DFT results

Crystal & System & Method & Density of states within about 0.2 eV of the Fermi level [states/eV per atom] \\
\hline
Ir (110) & 8.2 Å film & revPBE & 1.256 \\